Simulation summary

[DFT (r2SCAN)] tetragonal WCaSr2O6 [#87], (110) surface plane (remark: from the mean of two faces 0.9 eV apart; about 1.1 eV more on a face of like energy; the crystal distorts in a learned potential): semilocal ionization energy = 5.59 eV, electron affinity at the semilocal level = 2.09 eV
[r2SCAN+rVV10] monoclinic Zr2Sb2H [#12], (001) surface plane: E_surf = 1.17 J/m²